DFT results

[r²SCAN+rVV10] 3R-MoSe2 (R3m), sheet, 1 layer: ionisation energy = 5.53 eV
[optB88-vdW] orthorhombic NiGe (Pnma), (010) surface, 6.9 Å film: work function φ = 4.59 eV
[MS2] ruthenium nickel silicide (RuNiSi2) (No. 31), neutral Ru monovacancy, 32-site supercell, all Δμ = 0 relative to the elemental phases (remark: doubtful: it includes the strain energy of another functional's geometry): E_f = 3.18 eV
[rev-vdW-DF2] MoSeTe (No. 156), free-standing 2D crystal, layer count 2: ionisation energy = 4.42 eV
[PBEsol] ordered Cd0.5Hg0.5S0.5Se0.5(11-20) surface (No. 160), 6.4 Å thick film: mean nearest-neighbour (NN) spacing = 2.520 Å, extent of the slab's atomic coordinates along the surface normal = 4.746 Å, min. internuclear distance = 2.460 Å
[PBE] scandium chloride (ScCl3), free-standing 2D crystal: ionisation energy = 8.20 eV
[PBE] CuCrAsBr (R3m), (11-20) surface, 3.7 Å film (remark: doubtful: the gap is so narrow that the bands may be crossed or inverted): calculated bandgap = 0.02 eV
[HSE06] BiSbSe2Te (No. 166), free-standing 2D crystal, layer count 3 (remark: doubtful): conduction band minimum below the vacuum level = 4.79 eV